Computed values

Compound	Symmetry	System	Functional	Result	experiment
monoclinic Al2Si2O7	P21/c, monoclinic	-	DFT-r2SCAN	κL along the highest-κ direction at 300 K (r2SCAN, BTE) 21.29 W/(m·K)	-
Y3AlS6	Pnnm	-	DFT-r2SCAN	κL along the highest-κ direction at 300 K (r2SCAN, BTE) 1.73 W/(m·K)	-
triclinic NbSe2Cl2	P-1, triclinic	-	r2SCAN+rVV10	κL along the highest-κ direction at 300 K (r2SCAN, BTE) 7.77 W/(m·K)	-
tetragonal ZnSiSb2	I-42d, tetragonal	-	r2SCAN+rVV10	κL along the highest-κ direction at 300 K (r2SCAN, BTE) 21.71 W/(m·K)	-
orthorhombic La2ZnO4	Pnma, orthorhombic	-	DFT-r2SCAN	κL along the highest-κ direction at 300 K (r2SCAN, BTE) 4.52 W/(m·K)	-
monoclinic Zn2MoO4(SeO3)	P21, monoclinic	-	DFT-r2SCAN	κL along the highest-κ direction at 300 K (r2SCAN, BTE) 1.42 W/(m·K)	-
monoclinic Cu2ZnGeTeS3	Cm, monoclinic	-	DFT-r2SCAN	κL along the highest-κ direction at 300 K (r2SCAN, BTE) 7.34 W/(m·K)	-
rhombohedral ordered Mg0.5Hg0.5O	R-3m, rhombohedral	-	DFT-r2SCAN	κL along the highest-κ direction at 300 K (r2SCAN, BTE) 28.94 W/(m·K)	-
tetragonal Sc2WO6	P42/mnm, tetragonal	-	DFT-r2SCAN	κL along the highest-κ direction at 300 K (r2SCAN, BTE) 10.42 W/(m·K)	-
chalcopyrite ZnSiAs2	I-42d	-	DFT-r2SCAN	κL along the highest-κ direction at 300 K (r2SCAN, BTE) 22.56 W/(m·K)	-
tetragonal Cu2BeSnTe4	I-4, tetragonal	-	r2SCAN+rVV10	κL along the highest-κ direction at 300 K (r2SCAN, BTE) 9.79 W/(m·K)	-
Cd2ZnTe2Se	Cmc21	-	r2SCAN+rVV10	κL along the highest-κ direction at 300 K (r2SCAN, BTE) 3.76 W/(m·K)	-
antifluorite Mg2Ge	Fm-3m	-	DFT-r2SCAN	κL along the highest-κ direction at 300 K (r2SCAN, BTE) 10.14 W/(m·K); isotope-pure κph at T = 300 K, averaged over directions (BTE, r2SCAN) 10.85 W/(m·K); r2SCAN BTE 4ph share of heat-carrying phonon scattering at T = 300 K 7.9 %; r2SCAN BTE mean free path Λ50 at 50% thermal conductivity accumulation at 300 K 14.6 nm; r2SCAN phonon thermal conductivity in the a direction at 300 K from Boltzmann transport theory 10.14 W/(m·K); component of the lattice thermal conductivity tensor along b at 300 K (DFT-r2SCAN, BTE) 10.14 W/(m·K)	thermal conductivity 6.6 W/(m K) (antifluorite, lattice part)
trigonal AlGeO3	P-31m, trigonal	-	DFT-r2SCAN	κL along the highest-κ direction at 300 K (r2SCAN, BTE) 50.64 W/(m·K); relative increase in r²SCAN κ_lat at T = 300 K on removing phonon-isotope scattering 3.74 %	-
orthorhombic Sr3GaP3	Cmce, orthorhombic	-	r2SCAN+rVV10	κL along the highest-κ direction at 300 K (r2SCAN, BTE) 2.81 W/(m·K)	-
orthorhombic La3AlS6	Cmc21, orthorhombic	-	r2SCAN+rVV10	κL along the highest-κ direction at 300 K (r2SCAN, BTE) 3.92 W/(m·K)	-
ZnAlSbTe	R3m	-	DFT-r2SCAN	κL along the highest-κ direction at 300 K (r2SCAN, BTE) 16.03 W/(m·K)	-
trigonal BaCa2MgSi2O8	P-3, trigonal	-	DFT-r2SCAN	κL along the highest-κ direction at 300 K (r2SCAN, BTE) 3.88 W/(m·K)	-
SrPo	Fm-3m	-	DFT-r2SCAN	κL along the highest-κ direction at 300 K (r2SCAN, BTE) 6.28 W/(m·K)	-
tetragonal Li2SrGeS4	I-42m, tetragonal	-	DFT-r2SCAN	κL along the highest-κ direction at 300 K (r2SCAN, BTE) 3.57 W/(m·K)	-
InOBr	Pmmn	-	r2SCAN+rVV10	κL along the highest-κ direction at 300 K (r2SCAN, BTE) 6.94 W/(m·K)	-
rhombohedral CaBiO3	R3, rhombohedral	-	DFT-r2SCAN	κL along the highest-κ direction at 300 K (r2SCAN, BTE) 3.81 W/(m·K)	-
tetragonal ZrSiO4	I41/amd, tetragonal	-	DFT-r2SCAN	κL along the highest-κ direction at 300 K (r2SCAN, BTE) 24.12 W/(m·K)	-
ordoñezite (ZnSb2O6)	-	-	DFT-r2SCAN	κL along the highest-κ direction at 300 K (r2SCAN, BTE) 19.97 W/(m·K)	-
gamma-Zn3(PO4)2	P21/c	temperature: 300	DFT-r2SCAN	κL along the highest-κ direction at 300 K (r2SCAN, BTE) 1.74 W/(m·K); isotope-pure κph at T = 300 K, averaged over directions (BTE, r2SCAN) 1.38 W/(m·K); r2SCAN BTE 4ph share of heat-carrying phonon scattering at T = 300 K 22.9 %; r2SCAN BTE mean free path Λ50 at 50% thermal conductivity accumulation at 300 K 5.9 nm; r2SCAN phonon thermal conductivity in the a direction at 300 K from Boltzmann transport theory 1.46 W/(m·K); component of the lattice thermal conductivity tensor along b at 300 K (DFT-r2SCAN, BTE) 0.99 W/(m·K)	-
BaIn2F8	C2/m	-	DFT-r2SCAN	κL along the highest-κ direction at 300 K (r2SCAN, BTE) 3.56 W/(m·K)	-
monoclinic CuRh(SO4)2	C2/m, monoclinic	-	DFT-r2SCAN	κL along the highest-κ direction at 300 K (r2SCAN, BTE) 2.59 W/(m·K)	-
tetragonal Mg2SnSiAs4	I-4, tetragonal	-	r2SCAN+rVV10	κL along the highest-κ direction at 300 K (r2SCAN, BTE) 13.38 W/(m·K); κL enhancement of the isotopically pure crystal over natural abundance at 300 K in r2SCAN with van der Waals interactions 1.96 %	-
tetragonal RbLaSe4	P4/nbm, tetragonal	-	DFT-r2SCAN	κL along the highest-κ direction at 300 K (r2SCAN, BTE) 1.67 W/(m·K)	-
chalcopyrite MgSnAs2	-	temperature: 300, grain: 2	r2SCAN+rVV10	κL along the highest-κ direction at 300 K (r2SCAN, BTE) 13.39 W/(m·K); isotope-pure κph at T = 300 K, averaged over directions (BTE, r2SCAN) 13.24 W/(m·K); r2SCAN BTE 4ph share of heat-carrying phonon scattering at T = 300 K 11.3 %; r2SCAN BTE mean free path Λ50 at 50% thermal conductivity accumulation at 300 K 279.1 nm; r2SCAN phonon thermal conductivity in the a direction at 300 K from Boltzmann transport theory 12.78 W/(m·K); component of the lattice thermal conductivity tensor along b at 300 K (DFT-r2SCAN, BTE) 12.78 W/(m·K)	-
trigonal Sc2TeO6	P321, trigonal	-	DFT-r2SCAN	κL along the highest-κ direction at 300 K (r2SCAN, BTE) 7.87 W/(m·K)	-
Rb3Ag3P2	R-3m	-	DFT-r2SCAN	κL along the highest-κ direction at 300 K (r2SCAN, BTE) 0.74 W/(m·K)	-